First-principles data

BeSe (No. 216), [111] tensile deformation with full transverse and shear relaxation by r2SCAN → stiffness of the softest long-wavelength acoustic wave (at 12.5% tensile strain) -0.7 GPa
CdTe (No. 216), [100] tensile deformation with full transverse and shear relaxation by r2SCAN (remark: past the first instability in r2SCAN) → stiffness of the softest long-wavelength acoustic wave (at 30% tensile strain) -0.3 GPa
SiO₂ (No. 136), rutile-type, tension parallel to [110] (other stress components fully relaxed) by r2SCAN (remark: past the first instability in r2SCAN) → stiffness of the softest long-wavelength acoustic wave (at 5% tensile strain) 106.1 GPa, stiffness of the softest long-wavelength acoustic wave (at 7.5% tensile strain) 97.0 GPa, stiffness of the softest long-wavelength acoustic wave (at 12.5% tensile strain) 58.1 GPa
AlP (No. 216), [100] tensile deformation with full transverse and shear relaxation by r2SCAN (remark: past the first instability in r2SCAN) → stiffness of the softest long-wavelength acoustic wave (at 32.5% tensile strain) 1.1 GPa
SnO₂ (No. 136), rutile-type, tension parallel to [001] (other stress components fully relaxed) by r2SCAN → stiffness of the softest long-wavelength acoustic wave (at 15% tensile strain) 24.9 GPa, stiffness of the softest long-wavelength acoustic wave (at 20% tensile strain) 14.1 GPa
Ni₃Si (No. 221), L1_2 structure, uniaxial tension along [100], all other stress components relaxed by r2SCAN (remark: run without spin, though a magnetic state lies lower at the highest stress; past the first instability in r2SCAN) → stiffness of the softest long-wavelength acoustic wave (at 5% tensile strain) 63.7 GPa, stiffness of the softest long-wavelength acoustic wave (at 7.5% tensile strain) 49.4 GPa, stiffness of the softest long-wavelength acoustic wave (at 10% tensile strain) 32.3 GPa, stiffness of the softest long-wavelength acoustic wave (at 15% tensile strain) -2.8 GPa, stiffness of the softest long-wavelength acoustic wave (at 25% tensile strain) -30.3 GPa
RuSi (No. 221), (110)[11̄0] shear loading, all other σij = 0 by r2SCAN (remark: past the first instability in r2SCAN) → stiffness of the softest long-wavelength acoustic wave (at 14% shear strain) 38.3 GPa
GeTe (No. 160), polar rhombohedral structure, in biaxial tension in (0001), equal strains in the plane, free along its normal by r2SCAN → stiffness of the softest long-wavelength acoustic wave (at 2% biaxial strain) 10.0 GPa
ZrO2 (P42/nmc), tetragonal structure, in tension along [100], other stresses relaxed by r2SCAN → stiffness of the softest long-wavelength acoustic wave (at 1% tensile strain) 16.4 GPa
GaSb (No. 216), [111] tensile deformation with full transverse and shear relaxation by r2SCAN → stiffness of the softest long-wavelength acoustic wave (at 10% tensile strain) 17.3 GPa, stiffness of the softest long-wavelength acoustic wave (at 12.5% tensile strain) 15.4 GPa
NiGe (No. 62), structure type MnP, lattice parameters b < a < c, [010] tensile test under uniaxial stress conditions by r2SCAN → stiffness of the softest long-wavelength acoustic wave (at 11.2% tensile strain) 24.2 GPa
BaF₂ (No. 225), fluorite structure, (001)[100] shear, other stress components relaxed by r2SCAN → stiffness of the softest long-wavelength acoustic wave (at 21% shear strain) 13.2 GPa, stiffness of the softest long-wavelength acoustic wave (at 28% shear strain) 6.2 GPa
InAs (No. 216), uniaxial tension along [100] superimposed on a constant hydrostatic pressure of 4 GPa, other stress components relaxed, stress and strain relative to the hydrostatic state by r2SCAN → stiffness of the softest long-wavelength acoustic wave (at 17.5% tensile strain) 2.8 GPa
ZrN (No. 225), [111] tensile deformation with full transverse and shear relaxation by r2SCAN (remark: past the first instability in r2SCAN) → stiffness of the softest long-wavelength acoustic wave (at 20% tensile strain) 11.4 GPa, stiffness of the softest long-wavelength acoustic wave (at 22.5% tensile strain) -13.8 GPa, stiffness of the softest long-wavelength acoustic wave (at 25% tensile strain) -38.2 GPa, stiffness of the softest long-wavelength acoustic wave (at 37.5% tensile strain) -127.2 GPa
CoAl (Pm-3m), in compression along [100], other stresses relaxed by r2SCAN (remark: run without spin, though a magnetic state lies lower at the highest stress; past the first instability in r2SCAN) → stiffness of the softest long-wavelength acoustic wave (at 8% compressive strain) -9.7 GPa, stiffness of the softest long-wavelength acoustic wave (at 12% compressive strain) -66.6 GPa, stiffness of the softest long-wavelength acoustic wave (at 20% compressive strain) -116.2 GPa, stiffness of the softest long-wavelength acoustic wave (at 30% compressive strain) -130.1 GPa
WC (No. 187), WC structure, (112̄0) biaxial tension, equal in-plane strains, zero out-of-plane normal stress by r2SCAN (remark: past the first instability in r2SCAN) → stiffness of the softest long-wavelength acoustic wave (at 12% biaxial strain) -405.4 GPa
PtAl₂ (No. 225), fluorite structure, equibiaxial tensile strain in the (111) plane, relaxed along the plane normal by r2SCAN (remark: past the first instability in r2SCAN) → stiffness of the softest long-wavelength acoustic wave (at 8% biaxial strain) 5.7 GPa, stiffness of the softest long-wavelength acoustic wave (at 10% biaxial strain) -4.4 GPa, stiffness of the softest long-wavelength acoustic wave (at 16% biaxial strain) -17.4 GPa
Ni₃Al (No. 221), L1_2 structure, uniaxial tension along [111], all other stress components relaxed by PBEsol (remark: past the first instability in PBEsol) → stiffness of the softest long-wavelength acoustic wave (at 12.5% tensile strain) 8.6 GPa, stiffness of the softest long-wavelength acoustic wave (at 20% tensile strain) -10.3 GPa
NiSi (No. 62), MnP-type, b < a < c, uniaxial strain perpendicular to (010), transverse lattice vectors fixed by r2SCAN (remark: past the first instability in r2SCAN) → stiffness of the softest long-wavelength acoustic wave (at 15% tensile strain) 26.5 GPa, stiffness of the softest long-wavelength acoustic wave (at 18% tensile strain) 27.5 GPa, stiffness of the softest long-wavelength acoustic wave (at 30% tensile strain) -100.9 GPa